| crystal | space group | functional | remark | mean electron effective mass [electron masses] |
|---|---|---|---|---|
| Sc3C2I | P-3m1 | GGA-PBE | doubtful: the gap is so narrow that the bands may be inverted | 0.43 |